hybrid DFT (HSE06) run on tetragonal GaAlSb2 (P-4m2, no. 115), carbon interstitial (C_i), an ordered alloy finished: distance between C and its nearest neighbor Al in the +1 charge state = 1.94 Å, distance between C and its nearest neighbor Al in the 0 charge state = 1.93 Å, distance between C and its nearest neighbor Ga in the -1 charge state = 2.00 Å, distance between C and its nearest neighbor Ga in the -2 charge state = 1.97 Å